First-principles data

amorphous InGaZnO4, O atom (bonded to 1 In, 1 Ga and 2 Zn; 3.32 Å from the defect) at interstitial H (charge -1; as a hydroxyl; nearest metals Zn at 2.4 Å, Ga at 2.4 Å, Zn at 2.5 Å, In at 2.7 Å and In at 2.8 Å) by HSE06 on r²SCAN geometries (remark: such values missed their lab check; a learned potential made the glass; metals trap two of the electrons, and in HSE06 such forms are almost never as stable as charge +1) -> ¹⁷O NMR quadrupolar coupling parameter C_Q 2.41 MHz